{"compound": "Ti₃GaO", "space_group": "Cmcm, orthorhombic", "method": "phonons alone in r²SCAN, at 300 K", "mean free path of electrons at 300 K in r2SCAN, with any correction for spin-orbit coupling [nm]": 2.8, "phonon-limited resistivity at 300 K in r2SCAN, with any correction for spin-orbit coupling [μΩ cm]": 54.62}